- PtAl4Si [R-3m], (10-10) surface, 6.1 Å film: r2SCAN vacuum work function 4.4 eV
- Ta2W [P-3m1], (10-11) surface, 9.2 Å film: HISS vacuum work function 3.4 eV
- TaSn2S4Se2 [Cm], freestanding sheet, 1 layer: vdW-DF-cx vacuum work function 5.6 eV
- TaAlSi [P3_212], (0001) surface, 6.7 Å film: rev-vdW-DF2 vacuum work function 4.2 eV
- La3AuZn2, (110) film, about 8 Å thick, with Cu for the outermost Au: HSE12s+SOC vacuum work function 3.0 eV
- Y3Cu [P4/mmm], (1 1 0) surface, 7.3 Å film: LDA vacuum work function 2.5 eV
- Ti3InS6 [R-3], (11-20) surface, 8.7 Å film: rev-vdW-DF2 vacuum work function 5.1 eV
- CaLa4Y [P4/mmm], (1 1 0) surface, 10.4 Å film: HSE06 vacuum work function 2.7 eV
- ScRu3Sn2 [P-3m1], (10-10) surface, 11.7 Å film: BEEF-vdW vacuum work function 4.2 eV
- Ti2InS [R3m], (11-20) surface, 5.0 Å film: r2SCAN vacuum work function 3.7 eV
- ScPd6Sn2 [P-62m], (10-10) surface, 6.5 Å film: HSE06 vacuum work function 4.6 eV
- La2CoSi [R3m], (11-20) surface, 10.1 Å film: LDA vacuum work function 3.2 eV
- Co2PtNi2, (110)-cut slab, about 7 Å thick (on the ordered crystal's own axes), with Pd for the outermost Pt: HSE06 (remark: doubtful: the cells may be in different spin or electronic states, so their differences needn't come from the stated change) vacuum work function 4.3 eV
- ZrAuGa, (110)-cut slab, about 13 Å thick, with In for the outermost Ga: LDA vacuum work function 4.0 eV
- TiZn3, (0001)-cut slab, about 8 Å thick, with Ag for the outermost Zn: r2SCAN vacuum work function 4.6 eV
- SrMg5In2 [Immm], (0 1 0) surface, 13.0 Å film: PBEsol vacuum work function 3.4 eV
- Au2Al [Cmc2_1], (0 1 0) surface, 4.4 Å film: PBEsol vacuum work function 4.7 eV
- Rh3Ga [I4/mmm], (1 0 0) surface, 7.7 Å film: rMS-RPBEl vacuum work function 4.7 eV
- V5MoMn4 [P4/mmm], (1 0 1) surface, 11.3 Å film: r2SCAN vacuum work function 4.0 eV
- Ta3CSe3 [R-3], sheet, 2 layers: vdW-DF3-opt2 vacuum work function 4.9 eV
- W4Mo5 [I4/mmm], (1 1 0) surface, 13.3 Å film: HSE06 vacuum work function 4.7 eV
- Nb3Ru [Cmcm], (1 1 0) surface, 10.4 Å film: r2SCAN vacuum work function 3.6 eV
- Co2Ni3Al2 [C2/m], (1 0 0) surface, 3.7 Å film: HSE06 (remark: doubtful) vacuum work function 4.0 eV
- TiMnSb [Pnma], (0 1 0) surface, 3.8 Å film: r2SCAN (remark: doubtful) vacuum work function 4.1 eV